Simulation summary

formula & case & functional & remark & result \\
\hline
Ga(OH)$_{2}$(H$_{2}$O)-OSi(OH)$_{3}$ + HF$_{2}$⁻ reaction in water (Ga–O bond breaking, Ga silicate cluster model) & extra explicit waters: 3, etchant: 1 M, path: new group binds to the metal first & ωB97M-V/SMD//B3LYP-D4 & this method missed its lab check; includes the metal's uptake of water; the metal may hold too few waters; forms with a further bridge, which can be much lower, were left out & complexation free energy at 25 °C (reactant complex minus separated reactants) -13.7 kJ mol⁻¹; G(TS1) − G(separated reactants) for Ga–F bond formation with H transfer at 25 °C 7.9 kJ mol⁻¹; G(first intermediate) − G(separated reactants) at 25 °C (intermediate with the bond intact and a new non-water group on the metal) -35.8 kJ mol⁻¹; Gibbs energy at 25 °C of the second transition state, where the gallium–fluorine bond forms, referenced to infinitely separated reactants -1.8 kJ mol⁻¹; Gibbs free energy of the second intermediate (bond intact, new non-water ligand on the metal) relative to the separated reactants at 25 °C -46.5 kJ mol⁻¹; ΔG(separated reactants → H-transfer TS3) at 25 °C -10.1 kJ mol⁻¹ \\
the aqueous cleavage of the Si-H bond of Si(SiH3)(PH2)(OH)-H (a cluster model of silicon with phosphorus) by water & 3 further explicit waters, in pure water, associative path & ωB97M-V/SMD//B3LYP-D4 & this method missed its lab check & complexation free energy at 25 °C (reactant complex minus separated reactants) 13.1 kJ mol⁻¹; Gibbs free energy of the intermediate (adduct) relative to the separated reactants at 25 °C 83.2 kJ mol⁻¹; ΔG(TS2, Si–H cleavage + H transfer) vs. separated reactants at 25 °C 101.5 kJ mol⁻¹; Gibbs free energy change from the separated reactants to the product complex at 25 °C -63.6 kJ mol⁻¹ \\
aqueous cleavage of the Ge-O bond of Ge(OH)3-OSiH3 (a cluster model of SiGe's oxide) by NH2OH (by its O) & 3 additional explicit H₂O, etchant at 1 mol L⁻¹, associative reaction path & LC-ωPBE-D3(BJ)/SMD//B3LYP-D4 & this method missed its lab check & complexation free energy at 25 °C (reactant complex minus separated reactants) 22.4 kJ mol⁻¹; Gibbs energy of activation Δ‡G for TS1 measured from the isolated reactants (formation of the Ge-O bond, 25 °C) 42.5 kJ mol⁻¹; Gibbs free energy of the intermediate (adduct) relative to the separated reactants at 25 °C 15.1 kJ mol⁻¹; ΔG(TS2, Ge–O cleavage + H transfer) vs. separated reactants at 25 °C 63.7 kJ mol⁻¹; Gibbs free energy change from the separated reactants to the product complex at 25 °C 28.9 kJ mol⁻¹ \\
the aqueous cleavage of the Si-H bond of Si(OSiH3)(SiH3)2-H (a cluster model of silicon's native oxide) by water & 3 further explicit waters, in pure water, associative path & DLPNO-CCSD(T)/CBS//B3LYP-D4 plus ωB97M-V/SMD solvation & this method missed its lab check & complexation free energy at 25 °C (reactant complex minus separated reactants) 25.8 kJ mol⁻¹; Gibbs free energy of the intermediate (adduct) relative to the separated reactants at 25 °C 110.9 kJ mol⁻¹; ΔG(TS2, Si–H cleavage + H transfer) vs. separated reactants at 25 °C 106.6 kJ mol⁻¹; Gibbs free energy change from the separated reactants to the product complex at 25 °C -56.3 kJ mol⁻¹ \\
Si–Si scission by HF$_{2}$⁻(aq) at SiF$_{2}$-Si in a Si(100) cluster model (edge site, H-terminated Si10 cage) & 3 additional explicit H₂O, etchant at 1 mol L⁻¹, associative reaction path & PBE0-D3(BJ)/SMD//B3LYP-D4 & this method missed its lab check & complexation free energy at 25 °C (reactant complex minus separated reactants) 35.2 kJ mol⁻¹; Gibbs energy of activation Δ‡G for TS1 measured from the isolated reactants (formation of the Si-F bond, 25 °C) 38.3 kJ mol⁻¹; free energy of intermediate 1 (adduct) at 25 °C with respect to the separated reactants 10.7 kJ mol⁻¹; ΔG of the second intermediate vs. separated reactants (bond broken, new group bound to the center, 25 °C) 45.2 kJ mol⁻¹; ΔG(separated reactants → H-transfer TS3) at 25 °C 46.8 kJ mol⁻¹; Gibbs free energy change from the separated reactants to the product complex at 25 °C -91.5 kJ mol⁻¹ \\
aqueous cleavage of the Si-Si bond of SiH3-SiH3 (a cluster model of silicon) by water & direct pathway with no adduct intermediate, in pure water, 3 extra water molecules treated explicitly & DLPNO-CCSD(T)/CBS//B3LYP-D4 plus ωB97M-V/SMD solvation & this method missed its lab check & complexation free energy at 25 °C (reactant complex minus separated reactants) 19.9 kJ mol⁻¹; Gibbs energy of the first transition state relative to the separated reactants (Si-O forms, Si-Si breaks and 2 H transfers, 25 °C) 149.2 kJ/mol; free energy at 25 °C of the bond-cleaved intermediate with a new group on the centre, relative to the isolated reactants 120.5 kJ mol⁻¹; Gibbs free energy change from the separated reactants to the product complex at 25 °C -50.8 kJ mol⁻¹ \\
the aqueous oxidation of the Si-Ge bond of SiH(OH)2-GeH3 (a cluster model of SiGe) by H2O2 & 3 further explicit waters, etchant at 1 mol/L, multistep oxidation & ωB97M-V/SMD//B3LYP-D4 & this method missed its lab check & complexation free energy at 25 °C (reactant complex minus separated reactants) 23.1 kJ mol⁻¹; free energy of intermediate 1 (adduct) at 25 °C with respect to the separated reactants 78.3 kJ mol⁻¹; second-intermediate free energy referenced to the free reactants (adduct, 25 °C) 49.7 kJ mol⁻¹; Gibbs energy of the third transition state relative to the separated reactants (Ge-O forms, Si-Ge breaks, O-O breaks and H transfer, 25 °C) 95.0 kJ/mol; Gibbs free energy change from the separated reactants to the product complex at 25 °C -460.4 kJ mol⁻¹ \\
aqueous oxidation of the Si-H bond of Si(BH3⁻)(SiH3)(OH)-H (a cluster model of silicon with boron) by peracetic acid & 3 additional explicit water molecules, 1 M etchant, single-step oxidation & r2SCAN-D4/SMD//B3LYP-D4 & this method missed its lab check & complexation free energy at 25 °C (reactant complex minus separated reactants) 17.6 kJ mol⁻¹; free-energy barrier from the separated reactants for formation of the Si–O and H–O bonds with cleavage of the Si–H and O–O bonds at 25 °C 45.9 kJ mol⁻¹; Gibbs free energy change from the separated reactants to the product complex at 25 °C -419.3 kJ mol⁻¹ \\